compound & symmetry & case & measured & method & remark & EA [eV] \\
\hline
monoclinic ordered AlP0.25As0.75 & Cm & (010) face, thickness t = 10.0 Å & - & DFT (PBE) & - & 4.54 \\
Zn3STe2 & I-4m2 & (100) surface, 6.3 Å film & - & DFT (PBEsol) & - & 3.92 \\
rhombohedral ordered Sn0.25Si0.25Ge0.5 & R3m & (11-20) face, 6.2 Å thick hydrogen-passivated film & - & WC & - & 3.37 \\
trigonal PdCs2C2 & P-3m1 & (11-20) face, thickness t = 8.6 Å & - & hybrid DFT (HSE06) & - & 1.49 \\
gallium(III) phosphide (GaP) & - & thin film exposing the (11-20) face, t ≈ 8 Å, outermost P atoms replaced with As & - & PBE+D3 & - & 3.57 \\
tetragonal Ga3AsSb2 & I-4m2 & (100) face, thickness t = 8.4 Å & - & PBE+D3(BJ) & - & 4.04 \\
wurtzite AlP & P63mc & (11-20) surface, 15.5 Å film & - & DFT-LDA & - & 4.00 \\
TiO2 & P6222 & (10-11) surface, 3.9 Å film & TiO2 (rutile, P42/mnm): electron affinity = 4 eV (single crystal, derived from Au barrier height, assuming effective mass 9 m0, Au Schottky barrier) & DFT (PBEsol) & - & 4.78 \\
SnPt2S6 & C2/m & sheet, 1 layer & - & rev-vdW-DF2 & - & 4.86 \\
trigonal ordered PtSe0.25S1.75 & P3m1 & 2D sheet, layer count 3 & - & DFT (r2SCAN) & doubtful & 5.11 \\
monoclinic ZrSiN2O & Cc & (010) face, thickness t = 8.6 Å & - & DFT (PBE) & - & 3.50 \\
SiGe3H & - & 2D sheet, Br substituted for the outermost H atoms & - & hybrid DFT (HSE06) & - & 4.81 \\
hexagonal AlInO3 & P6_3/mmc & (10-10) face, thickness t = 8.5 Å & - & DFT (PBEsol) & - & 4.37 \\
rhombohedral CdPbSSe & R3m & (11-20) face, thickness t = 6.3 Å & - & r2SCAN+rVV10 & - & 3.60 \\
anhydrous sodium sulfate-V & - & (010) face, thickness t = 12.2 Å & - & HSE06@PBE & - & 1.68 \\
Na3PSe4 & P-421c & (001) surface, 11.2 Å film & - & DFT (PBE) & - & 3.93 \\